gas-phase oxidative addition Rh(acac)(cod) + NH3 → RhH(acac)(NH2)(cod), acac: acetylacetonate, cod: 1,5-cyclooctadiene
functional: ωB97X-D3(BJ)
Hirshfeld partial charge on the Rh atom of the first reactant: 0.34 e
R_N–H (reacting bond in reactant 2): 1.01 Å
Mayer bond order of the reacting N-H bond in the second reactant: 1.00
Hirshfeld charge at the N center of the second reactant: -0.33 e

the gas-phase oxidative addition Rh(hfac)(CO) + SiH4 → RhH(SiH3)(hfac)(CO), hfac: hexafluoroacetylacetonate
functional: ωB97X-D3(BJ)
Hirshfeld partial charge on the Rh atom of the first reactant: 0.31 e
R_Si–H (reacting bond in reactant 2): 1.48 Å
Mayer bond order of the reacting Si-H bond in the second reactant: 0.96
Hirshfeld charge at the Si center of the second reactant: 0.29 e